Computed values

We ran MACE-MPA-0 (machine-learned potential) on the La3PTe2(110) surface in I4/mmm (9.5 Å film) and found that its γ_surf is 0.44 J m⁻².
We ran GGA-PBEsol on the (010) surface of NbVO5 in Cm (7.4 Å film) and found that its γ_surf is 0.47 J m⁻².
We ran PET-OMAD-S (machine-learned potential) on the (11-20) surface of Cd5STe4 in R3m (8.9 Å film) and found that its γ_surf is 0.23 J m⁻².
We ran r²SCAN on the Ge2BiSbTe5(010) surface in Cm (9.2 Å film) (remark: doubtful: it includes the strain energy of another functional's geometry) and found that its γ_surf is 0.20 J m⁻².
When the TiWSi4(110) surface in F222 (8.1 Å film) is calculated with optB88-vdW (remark: doubtful: it includes the strain energy of another functional's geometry), the γ_surf is 2.35 J m⁻².
Experimentally, TiO2 (rutile, P42/mnm) has a mean surface energy of 2.2 J/m² (calorimetry). We ran PET-OMat-S (machine-learned potential) on the (001) surface of titania(B) in C2/m (6.3 Å film) and found that its γ_surf is 0.38 J m⁻².
We ran GGA-PBEsol on the WNi(110) surface in P4/mmm (11.3 Å film) and found that its γ_surf is 3.08 J m⁻².
When the (001) surface of eta-AuSn4 in Ccce (9.7 Å film) is calculated with GGA-PBE (remark: doubtful: it includes the strain energy of another functional's geometry), the γ_surf is 0.37 J m⁻².
When the hcp rhodium metal(10-11) surface in P63/mmc (4.2 Å film) is calculated with MEAM (force field), the γ_surf is 2.75 J m⁻².
When the TiNbRuAl2(110) surface in I4mm (4.3 Å film) is calculated with r²SCAN, the γ_surf is 1.83 J m⁻².
When the (0001) surface of akimotoite (magnesium metasilicate) in R-3 (4.6 Å film) is calculated with TPSS (remark: doubtful: it includes the strain energy of another functional's geometry), the γ_surf is 1.07 J m⁻².
We ran GGA-PBE on the Al2AsSb(11-20) surface in P3m1 (6.3 Å film) and found that its γ_surf is 0.53 J m⁻².
When the rock-salt indium monoselenide(110) surface in Fm-3m (10.5 Å film) is calculated with WC (remark: doubtful: it includes the strain energy of another functional's geometry), the γ_surf is 0.36 J m⁻².
We ran GGA-PBEsol on the Si3C2Ge(110) surface in C2221 (13.6 Å film) and found that its γ_surf is 1.37 J m⁻².
We ran GGA-PBEsol on the Ba2LaTaO6(010) surface in C2/m (6.1 Å film) (remark: doubtful: it includes the strain energy of another functional's geometry) and found that its γ_surf is 1.06 J m⁻².
When the (001) surface of HfO2 (hafnia) in Pbca (15.1 Å film) is calculated with GGA-PBEsol, the γ_surf is 1.85 J m⁻².
We ran GGA-PBE on the Ga3Al2As5(11-20) surface in R3m (6.1 Å film) and found that its γ_surf is 0.65 J m⁻².
When the TiMo(001) surface in P21/m (5.1 Å film) is calculated with PET-MAD-S 1.6 (machine-learned potential), the γ_surf is 2.68 J m⁻².
We ran GGA-PBE on the (11-20) surface of Ge3C in R3m (7.2 Å film) (remark: doubtful: it includes the strain energy of another functional's geometry) and found that its γ_surf is 0.52 J m⁻².
We ran GGA-PBE on the Na3Pb2(110) surface in C2/m (10.1 Å film) (remark: doubtful: it includes the strain energy of another functional's geometry) and found that its γ_surf is 0.19 J m⁻².
When the (10-10) surface of TaN (tantalum mononitride) in P-62m (10.6 Å film) is calculated with GGA-PBE, the γ_surf is 3.28 J m⁻².
When the (010) surface of In2AlSb2As in Imm2 (13.3 Å film) is calculated with GGA-PBE (remark: doubtful: it includes the strain energy of another functional's geometry), the γ_surf is 0.39 J m⁻².
We ran r²SCAN on the LiBeIrCu(110) surface in F-43m (9.8 Å film) (remark: doubtful: it includes the strain energy of another functional's geometry) and found that its γ_surf is 1.50 J m⁻².
We ran GGA-PBEsol on the Y2Si3N4O3 melilite(100) surface (3.8 Å film) (remark: doubtful: it includes the strain energy of another functional's geometry) and found that its γ_surf is 1.76 J m⁻².